Simulation summary

VTiGe2 in #25, under +1.5% shear between [001] and [010] by SevenNet-0 (machine-learned potential) (remark: doubtful: it relaxed to a cell whose proportions differ from the given one's by over 8%) -> strain energy 0.906 meV per atom, stress in shear 1.223 GPa
ZrNiSi2 in Pmn21, +0.75% biaxial strain in the (100) plane by SevenNet-0 (machine-learned potential) -> strain energy 0.673 meV per atom, mean in-plane stress σ∥ (positive = tensile) 0.929 GPa
In2SbAs in #115, ε_biax = +3% in the (001) plane by PET-OMAD-S (machine-learned potential) -> strain energy 9.564 meV per atom, mean in-plane stress σ∥ (positive = tensile) 1.558 GPa
NbSSe, freestanding sheet, strained +1.5% along both in-plane axes by SevenNet-0 (machine-learned potential) -> strain energy 4.991 meV per atom, mean in-plane stress (σxx + σyy)/2 (negative in compression) 1.548 N/m
metallic silver, uniaxial strain ∥ [110]: +3.6%, transverse dimensions constant by SCC-DFTB (tight binding) -> strain energy 10.29 meV per atom, uniaxial stress σ (positive in tension) 4.610 GPa
In2Cu3ScO6 in #12, ε_biax = +2.4% in the (001) plane by PBEsol -> strain energy 8.255 meV per atom, mean in-plane stress σ∥ (positive = tensile) 4.209 GPa
Ta8C5 in #166, ε_[0001] = -1.5%, uniaxial by MACE-MPA-0 (machine-learned potential) -> strain energy 3.012 meV per atom, uniaxial stress σ (positive in tension) -4.964 GPa
ThCr2Si2-type BaRu2As2 in I4/mmm, -2.25% biaxial strain in the (001) plane, other dimensions held by PET-MAD-S 1.6 (machine-learned potential) -> strain energy 15.24 meV per atom, mean in-plane stress σ∥ (positive = tensile) -5.286 GPa
baddeleyite-type TiO2 in P21/c, -1.6% biaxial strain in the (001) plane by PET-OMat-S (machine-learned potential) -> strain energy 6.158 meV per atom, mean in-plane stress σ∥ (positive = tensile) -6.418 GPa
PbTiBa2O6 in #38, ε_biax = +1.2% in the (100) plane by SevenNet-l3i5 (machine-learned potential) -> strain energy 1.780 meV per atom, mean in-plane stress σ∥ (positive = tensile) 1.510 GPa
Au5Sb in R32, +0.8% biaxial strain in the (0001) plane by PET-OMat-S (machine-learned potential) -> strain energy 0.500 meV per atom, mean in-plane stress σ∥ (positive = tensile) 0.554 GPa
TiVSi4 in F222, +2% biaxial strain in the (100) plane, other dimensions held by PET-OMAD-S (machine-learned potential) -> strain energy 12.09 meV per atom, mean in-plane stress σ∥ (positive = tensile) 7.117 GPa
Zn3Mg4O7 in #44, ε_biax = +1% in the (010) plane by MACE-MPA-0+D3(BJ) (machine-learned potential) -> strain energy 1.670 meV per atom, mean in-plane stress σ∥ (positive = tensile) 2.715 GPa
RuMnAs in #189, (0001)-plane biaxial strain: -3%, cell clamped out of plane by PBE (remark: doubtful) -> strain energy 36.19 meV per atom
ZnMgCl4 in #12, ε_biax = -1.6% in the (100) plane by r2SCAN+D4 (remark: doubtful: it includes the strain energy of another functional's geometry) -> strain energy 3.122 meV per atom
zinc blende cadmium monosulfide, ε_[001] = +2%, uniaxial by PBE+D3(BJ) -> strain energy 0.631 meV per atom, uniaxial stress σ (positive in tension) 0.538 GPa
PbSnSi2Ge4 in #82, ε_biax = +2% in the (001) plane by r2SCAN -> strain energy 6.641 meV per atom, mean in-plane stress σ∥ (positive = tensile) 2.067 GPa
GeSb2Te4, sheet, +0.75% biaxial strain in its plane by PBEsol -> strain energy 0.822 meV per atom, mean in-plane stress (σxx + σyy)/2 (negative in compression) 0.831 N/m
AlGa3O6 in #146, ε_[1-100] = -1.2%, uniaxial by PBEsol -> strain energy 1.402 meV per atom, uniaxial stress σ (positive in tension) -3.769 GPa
GaInCu2Se4 in #82, (100)-plane biaxial strain: +3%, cell clamped out of plane by PBEsol -> strain energy 16.69 meV per atom, mean in-plane stress σ∥ (positive = tensile) 3.777 GPa
Al3Ti2C4 in #194, ε_biax = +0.5% in the (11-20) plane by PET-MAD-S 1.6 (machine-learned potential) -> strain energy 0.621 meV per atom, mean in-plane stress σ∥ (positive = tensile) 1.798 GPa
In2BSb3 in #44, uniaxial strain ∥ [001]: +2.4%, transverse dimensions constant by PET-MAD-S 1.6 (machine-learned potential) -> strain energy 4.467 meV per atom, uniaxial stress σ (positive in tension) 2.043 GPa
HgCdS2 in #160, ε_[11-20] = +1%, uniaxial by WC -> strain energy 0.363 meV per atom, uniaxial stress σ (positive in tension) 0.498 GPa
Si2GeN4 in P21/m, -1% uniaxial strain along [100] by PET-OMat-S (machine-learned potential) -> strain energy 0.918 meV per atom, uniaxial stress σ (positive in tension) -2.563 GPa
Zn2SeTe in #160, ε_[0001] = +3%, uniaxial by SevenNet-0 (machine-learned potential) -> strain energy 4.622 meV per atom, uniaxial stress σ (positive in tension) 1.878 GPa
Si2GeSn in #25, ε_biax = +3% in the (001) plane by PBE -> strain energy 15.24 meV per atom, mean in-plane stress σ∥ (positive = tensile) 3.131 GPa
MnFeSSe in #160, ε_biax = +2.4% in the (10-10) plane by MACE-MPA-0 (machine-learned potential) -> strain energy 6.179 meV per atom, mean in-plane stress σ∥ (positive = tensile) 2.356 GPa
Li2TiF6 in P42/mnm, -3% biaxial strain in the (001) plane by PET-MAD-S 1.6 (machine-learned potential) -> strain energy 7.844 meV per atom, mean in-plane stress σ∥ (positive = tensile) -4.181 GPa
MnPtTe2 in Imm2, +3.6% biaxial strain in the (001) plane by PBEsol (remark: doubtful) -> strain energy 16.21 meV per atom
PbZnTi4C2 in #187, ε_[11-20] = -1%, uniaxial by MACE-MPA-0 (machine-learned potential) -> strain energy 0.944 meV per atom, uniaxial stress σ (positive in tension) -2.059 GPa
Rb2ClBr in P4/mmm, -1.5% biaxial strain in the (001) plane by PET-OMAD-S (machine-learned potential) -> strain energy 2.010 meV per atom, mean in-plane stress σ∥ (positive = tensile) -0.699 GPa
LaYH6O6 in P-6, -1.2% biaxial strain in the (0001) plane by PET-OMat-S (machine-learned potential) -> strain energy 0.817 meV per atom, mean in-plane stress σ∥ (positive = tensile) -1.179 GPa